| Formula | Symmetry | experiment | Theory | Total magnetic moment per atom [μB/atom] |
|---|---|---|---|---|
| KCuNb2S4 | P3m1, trigonal | - | DFT-r2SCAN | 0.00 |
| chalcopyrite CuGaS2 | I-42d, tetragonal | - | r2SCAN+rVV10 | 0.00 |
| L21 Rh2FeSn | - | Rh2FeSn (tetragonally distorted Heusler, I4/mmm): saturation moment per atom 0.76 μB (from low-field study) | DFT-r2SCAN | 0.00 |
| CaLaCu4 | P6/mmm | - | DFT-r2SCAN | 0.00 |
| ThIr | Cmcm, orthorhombic | - | DFT-r2SCAN | 0.00 |
| CsNiRu2As3 | Immm, orthorhombic | - | r2SCAN+rVV10 | 0.00 |
| AlOCl | Pmmn, orthorhombic | - | optB86b-vdW | 0.00 |
| GaAlO3 | R3c, rhombohedral | - | DFT-r2SCAN | 0.00 |